formula	case	method	remark	result
Si(100)-(2×1), with one Cl on each dimer atom	etch step (*Si)2(*SiCl)SiCl + NH3(g) → (*Si)2(*SiCl)Si(NH2) + HCl(g) (NH3 replacing Cl), 1.18 nm² cell	r2SCAN+rVV10	the saddle covers only a later part of the step	transition-state shift in the cell's outward dipole moment, referenced to the surface before the step -0.01 e Å; Hirshfeld charge of the reacting Si in the TS 0.15 e; Hirshfeld charge of the reacting Cl in the TS -0.21 e; Hirshfeld charge of the reacting N in the TS -0.23 e; Hirshfeld charge of the reacting H in the TS 0.04 e
α-cristobalite SiO2(101) surface with 4.9 single silanols/nm²	etch step (*O)2SnF2 + HF(g) + H2O(g) → (*O)SnF3···*OH + H2O(g) (HF adding across the Sn-O back bond, with H2O as the proton's relay; once the site has reacted with 1 HF; Sn in place of the reacting Si atom; the site also has a dative bond to *OH), computational cell spanning 1.63 nm² in the surface plane	r2SCAN+rVV10	the saddle covers only a later part of the step	transition-state shift in the cell's outward dipole moment, referenced to the surface before the step 0.02 e Å
β-Si3N4(0001) with 6.0 NH2 and 6.0 NH per nm²	etch step (*N)SiF3 + MeOH(g) → *NH + SiF3(OCH3)(g) (MeOH breaking the last Si-N back bond; once the site has reacted with 2 HF; the site also has a dative bond), 1.50 nm² cell	r2SCAN+rVV10	the reference surface relaxed to a lower form	post-reaction outward dipole of the simulation cell minus that of the pre-reaction surface (any gas-phase product excluded) 0.58 e Å
Si0.5Ge0.5(100) with each Si–Ge dimer capped by OH at Si and H at Ge, alternating sides along the row	etch step (*Ge)(*GeH)(*Si)Si(OH) + HF(g) + H2O(g) → (*Ge)(*GeH)(*Si)SiF + H2O(g) + H2O(g) (HF replacing OH, with H2O as the proton's relay), initial coordination shell of Si: O at 1.66 Å, Si at 2.36 Å, two Ge at 2.40 and 2.47 Å, rupture of the 1.66 Å bond, supercell area 1.22 nm²	r2SCAN+rVV10	one random arrangement of the alloy	post-reaction outward dipole of the simulation cell minus that of the pre-reaction surface (any gas-phase product excluded) -0.12 e Å
hydrogen-passivated Ge(100)-2×1 surface with one hydrogen atom on each dimer atom	etch step (*Ge)2(*GeH)GeF + H2O(g) → (*Ge)(*GeH)GeF(OH) + *GeH (H2O breaking the Ge-Ge back bond), computational cell spanning 1.28 nm² in the surface plane	r2SCAN+rVV10	-	transition-state shift in the cell's outward dipole moment, referenced to the surface before the step 0.24 e Å; Hirshfeld charge of the reacting O in the TS -0.20 e; Hirshfeld charge of the reacting H in the TS 0.03 e; Δμz per cell (surface with adsorbed products − initial surface, z pointing out of the surface) 0.11 e Å